Computed values

compound, space group, case, method, result, expt.
(010) brookite TiO₂ surface, -, 4.6 Å thin film, DFT-PBEsol, surface formation energy 0.80 J m⁻², "TiO2 (brookite, Pbca): mean surface energy = 1 J/m² (calorimetry)"
monoclinic ordered Sn₀.₅Ge₀.₅C, #8, -, PET-OMAD-S+D3(BJ) (machine-learned potential), mixing energy relative to SnC and GeC in the P63mc structure 24.70 meV atom⁻¹, -